DFT results

1. α-cristobalite SiO2(101) with 4.9 single silanols per nm², reaction O-H* + TiCp(NMe2)3 → O-Ti(C5H5)(NMe2)2* + HNMe2 (first ligand exchange), 1.63 nm² cell: HSE06-D3(BJ)//r2SCAN+rVV10 with a ωB97M-V cluster correction (remark: r2SCAN+rVV10 missed its lab check on barriers; a barrierless path may exist; a higher saddle may lie on the way; the saddle covers only a later part of the step; the saddle covers only part of the step) reverse barrier (from the adsorbed products) 0.28 eV